DFT results

GaAlN2 (Pmn21), -4.5% biaxial strain in the (001) plane
functional: r2SCAN
a-axis lattice constant: 3.004 Å
cell parameter along the b axis: 5.204 Å
c-axis lattice parameter: 5.202 Å
crystal density: 5.094 g/cm^3
average distance from each atom to its closest neighbor: 1.849 Å
min. Ga–1NN distance: 1.888 Å

rhombohedral Ga7Sb5As2 (R3m, rhombohedral), P = 4 GPa
functional: PET-OMAD-S+D3(BJ) (machine-learned potential)
remark: without LO-TO splitting
maximum zone-center phonon frequency (no LO-TO splitting): 277 cm-1

trigonal TaNbS2Se2 (P3m1, trigonal)
functional: r2SCAN+rVV10
ΔEf: -1.09 eV/atom

orthorhombic Al4P3As (Amm2, orthorhombic), -3% biaxial strain parallel to (010)
functional: r2SCAN
theoretical Eg^dir: 1.260 eV

cubic RuPb (Pm-3m, cubic)
functional: PBEsol
volume: 17.9 Å³ per atom

orthorhombic FrLiMgTeSe (C2221, orthorhombic)
functional: DSH
theoretical Eg: 4.03 eV

cubic GdPd2In (Fm-3m, cubic), +2% biaxial strain parallel to (001)
functional: optB88-vdW+U
near-Fermi-level density of states (DOS, window half-width ≈ 0.2 eV): 0.591 states/eV per atom
⟨vF⟩: 6.120 10⁵ m/s
spin polarisation of the electronic states near the Fermi level: 3.20 %
maximum local spin moment: 6.914 μB
elastic strain energy: 4.529 meV/atom
mean in-plane normal stress in the tension-positive convention: 1.999 GPa

rhombohedral FrOsF6 (R-3, rhombohedral)
functional: r2SCAN+rVV10
maximum local spin moment: 1.671 μB

monoclinic GaAlNSb (Cc, monoclinic)
functional: DD-RSH-CAM
theoretical Eg^dir: 1.151 eV

tetragonal MoPd4 (I4/m, tetragonal), +3% biaxial strain parallel to (001)
functional: MEAM (force field)
remark: without LO-TO splitting
maximum zone-center phonon frequency (no LO-TO splitting): 213 cm-1

tetragonal RbCoSe2 (I-4m2, tetragonal)
functional: LDA
volume: 23.5 Å³ per atom

trigonal RbK3Na2As2 (P3m1, trigonal)
functional: TPSS
remark: doubtful: the gap is so narrow that the bands may be inverted
harmonic average of the effective mass of holes over crystal directions: 0.854 m₀

trigonal In4P2AsSb (P3m1, trigonal), P = 4 GPa
functional: r2SCAN
a-axis lattice constant: 4.224 Å
c-axis lattice parameter: 13.97 Å
crystal density: 5.522 g/cm^3
average distance from each atom to its closest neighbor: 2.565 Å
min. Sb–1NN distance: 2.698 Å
largest Sb–ligand distance in the first coordination shell: 2.769 Å

monoclinic strontium dialuminate (SrAl4O7) (C2/c, monoclinic), -1% strain applied along the [010] axis
functional: HSE06
theoretical Eg: 5.61 eV
measured: SrAl4O7 (C2/c): optical gap 5.11 eV (powder, doped with 15% Dy3+, combustion synthesis, UV absorption)

monoclinic MgGeP2O8 (C2/m, monoclinic)
functional: r2SCAN+D3(BJ)-ATM
theoretical Eg: 4.35 eV

orthorhombic Ag4ZnCuAl2 (Cmmm, orthorhombic)
functional: N12
near-Fermi-level density of states (DOS, window half-width ≈ 0.2 eV): 0.234 states/eV per atom

MoRh (Cmmm), on the lattice of VRh
functional: optB88-vdW
near-Fermi-level density of states (DOS, window half-width ≈ 0.2 eV): 0.893 states/eV per atom
⟨vF⟩: 3.526 10⁵ m/s

cubic TiAgZn2 (Fm-3m, cubic)
functional: PBEsol
near-Fermi-level density of states (DOS, window half-width ≈ 0.2 eV): 0.621 states/eV per atom
⟨vF⟩: 3.340 10⁵ m/s

tetragonal BeCdO2 (P-4m2, tetragonal)
functional: r2SCAN+D3(BJ)
lowest q = 0 optical phonon frequency ν_opt (minus sign if imaginary): 165.8 cm-1
average high-frequency dielectric constant: 4.457
n_avg (long-wavelength limit, mean over directions): 2.111

Heusler ZrPd2In
functional: HSE06
volume: 17.8 Å³ per atom

monoclinic Ca5Te3SSe (Cm, monoclinic)
functional: PBEsol
volume: 28.1 Å³ per atom

orthorhombic Ga2BN2P (Imm2, orthorhombic)
functional: HSEsol
theoretical Eg: 2.11 eV

orthorhombic BaCaIr2Ge6 (Amm2, orthorhombic), P = 6 GPa
functional: MACE-MPA-0 (machine-learned potential)
volume: 19.7 Å³ per atom

hexagonal ZrPt6Si4 (P-6m2, hexagonal)
functional: MACE-MPA-0 (machine-learned potential)
remark: without LO-TO splitting
maximum zone-center phonon frequency (no LO-TO splitting): 405 cm-1